Task: estimate the DFT-PBE result for hexagonal lanthanum sesquioxide ((0001) biaxial strain, ε = +0.5%).
Answer: lowest optical phonon frequency at Γ (imaginary shown as negative) 97.70 cm-1 and mean clamped-ion dielectric constant 4.761
When unstrained La2O3 (P-3m1) is measured, the electronic permittivity is 4 (refractive index squared).

Task: estimate the DFT-PBEsol result for Sc2InN3 in No. 71 ((001) biaxial strain, ε = +1.2%).
Answer: lowest optical phonon frequency at Γ (imaginary shown as negative) 133.6 cm-1, mean clamped-ion dielectric constant 9.610 and polarization-averaged long-wavelength refractive index 3.100

Q: What does MACE-MPA-0 (machine-learned potential) give for LaMgSi in No. 109?
A: The lowest optical phonon frequency at Γ (imaginary shown as negative) is 68.21 cm-1.

Task: estimate the SevenNet-0 (machine-learned potential) result for ordered In0.5Al0.5N in No. 156 (lattice parameters set to InGaN2 values).
Answer: lowest optical phonon frequency at Γ (imaginary shown as negative) 68.05 cm-1